Computed values

According to RPBE//rev-vdW-DF2, MoBr₄ on Si-terminated Mo₅Si₃(110) (remark: the same calculation in rev-vdW-DF2 missed its lab check on binding energies; some starts fell apart, so it may be short-lived) has a harmonic free energy of adsorption at 10 Pa and 200 °C of 0.02 eV, a harmonic free energy of adsorption at 10 Pa and 300 °C of 0.30 eV and a harmonic free energy of adsorption at 10 Pa and 400 °C of 0.59 eV. According to optB88-vdW//rev-vdW-DF2, surface-bound AlH₂(MeNC(Me)NMe) on Co(0001) (Me-amd: N,N'-dimethylacetamidinate) (remark: the same calculation in rev-vdW-DF2 missed its lab check on binding energies) has a harmonic free energy of adsorption at 10 Pa and 200 °C of -0.75 eV, a harmonic free energy of adsorption at 10 Pa and 300 °C of -0.43 eV and a harmonic free energy of adsorption at 10 Pa and 400 °C of -0.12 eV. According to optB88-vdW//rev-vdW-DF2, AlCl adsorbed on η2-CuAl(001) terminated by Al and Cu (axes b < c < a) (remark: the same calculation in rev-vdW-DF2 missed its lab check on binding energies) has a harmonic free energy of adsorption at 10 Pa and 200 °C of -0.71 eV, a harmonic free energy of adsorption at 10 Pa and 300 °C of -0.47 eV and a harmonic free energy of adsorption at 10 Pa and 400 °C of -0.23 eV. According to optB88-vdW//rev-vdW-DF2, Mo(C6H6)2 adsorbed on Mo/N-terminated β-Mo2N(001) (remark: the same calculation in rev-vdW-DF2 missed its lab check on binding energies; an adsorbed state has a lower form, perhaps behind a barrier) has a harmonic free energy of adsorption at 10 Pa and 300 °C of -0.11 eV and a harmonic free energy of adsorption at 10 Pa and 400 °C of 0.16 eV. At the r²SCAN+rVV10//rev-vdW-DF2 level, Al(N(CH3)2)2(EtCp) adsorbed on Al-terminated NiAl(100) (remark: the same calculation in rev-vdW-DF2 missed its lab check on binding energies; an adsorbate's ring lies on the surface, and has nearly left its metal; some starts fell apart, so it may be short-lived) shows a harmonic free energy of adsorption at 10 Pa and 200 °C of -2.67 eV, a harmonic free energy of adsorption at 10 Pa and 300 °C of -2.29 eV and a harmonic free energy of adsorption at 10 Pa and 400 °C of -1.90 eV. At the r²SCAN+rVV10//rev-vdW-DF2 level, adsorbed SiH₃Cl on Sc–Si-terminated ScSi(010) (lattice constants ordered c < a < b) (remark: the same calculation in rev-vdW-DF2 missed its lab check on binding energies; some starts fell apart, so it may be short-lived) shows a harmonic free energy of adsorption at 10 Pa and 200 °C of -0.18 eV, a harmonic free energy of adsorption at 10 Pa and 300 °C of 0.07 eV and a harmonic free energy of adsorption at 10 Pa and 400 °C of 0.32 eV. According to optB88-vdW//rev-vdW-DF2, CH₃NH₂_ads on platinum (111) (remark: the same calculation in rev-vdW-DF2 missed its lab check on binding energies) has a harmonic free energy of adsorption at 10 Pa and 200 °C of -0.16 eV, a harmonic free energy of adsorption at 10 Pa and 300 °C of 0.09 eV and a harmonic free energy of adsorption at 10 Pa and 400 °C of 0.34 eV. According to rev-vdW-DF2, H₂O on Al/Cu-terminated θ-CuAl₂(101) (remark: this method missed its lab check on binding energies) has a harmonic free energy of adsorption at 10 Pa and 200 °C of 0.55 eV, a harmonic free energy of adsorption at 10 Pa and 300 °C of 0.77 eV and a harmonic free energy of adsorption at 10 Pa and 400 °C of 0.99 eV. According to RPBE//rev-vdW-DF2, Al(EtCp) adsorbed on Al/Ru-terminated RuAl(110) (remark: the same calculation in rev-vdW-DF2 missed its lab check on binding energies) has a harmonic free energy of adsorption at 10 Pa and 200 °C of -0.70 eV, a harmonic free energy of adsorption at 10 Pa and 300 °C of -0.42 eV and a harmonic free energy of adsorption at 10 Pa and 400 °C of -0.14 eV. At the rev-vdW-DF2 level, Al(Me-amd)(C2H5)2 adsorbed on Al/Ir-terminated IrAl(110) (Me-amd: N,N'-dimethylacetamidinate) (remark: this method missed its lab check on binding energies) shows a harmonic free energy of adsorption at 10 Pa and 300 °C of -0.01 eV and a harmonic free energy of adsorption at 10 Pa and 400 °C of 0.35 eV. According to r²SCAN+rVV10//rev-vdW-DF2, cyclo-C(CH₃)CH₂CH₂CH₂CH adsorbed on the Hf/N-terminated HfN(100) surface (remark: the same calculation in rev-vdW-DF2 missed its lab check on binding energies) has a harmonic free energy of adsorption at 10 Pa and 200 °C of -0.22 eV, a harmonic free energy of adsorption at 10 Pa and 300 °C of 0.07 eV and a harmonic free energy of adsorption at 10 Pa and 400 °C of 0.35 eV.